Simulation summary

HSE06 predicts that K2TlBiCl6 (P2_1/c, monoclinic) has a calculated E_g of 3.7 eV.